First-principles data

Hg3S2Se (Cmc2_1)
functional: r²SCAN0
calculated electronic band gap: 1.0 eV

Ga2Al2N3As (Cmm2)
functional: MS-PBEl
calculated electronic band gap: 0.0 eV

CaZn5S4Se2 (P3m1)
functional: DD-PBE0
calculated electronic band gap: 2.7 eV

Sr5Mg (P4/mmm)
functional: WC
calculated electronic band gap: 0.0 eV